Computed values

GGA-PBEsol predicts that Si4C (Cm) has a density of states N(E) averaged over approximately E_F ± 0.4 eV of 0.158 states/eV per atom. revPBE predicts that a neutral V_In center in ordered In0.5Ga0.5AlO3 (R3) (calculated in a cell of 40 atoms) has a calculated maximum gap around the Fermi energy of 3.072 eV and a calculated gap between the highest occupied and lowest unoccupied levels of 0.016 eV. GGA-PBE gives ZrMoTi6S16 (Immm) a mean nearest-neighbour (NN) distance of molybdenum for a coordination number of 6 of 2.419 Å. PET-OMat-S (machine-learned potential) predicts that a (1 0 0)-oriented surface of InGa2N3 (Cmc21) (film 9.9 angstroms in thickness) has a γ_surf of 1.51 J/m².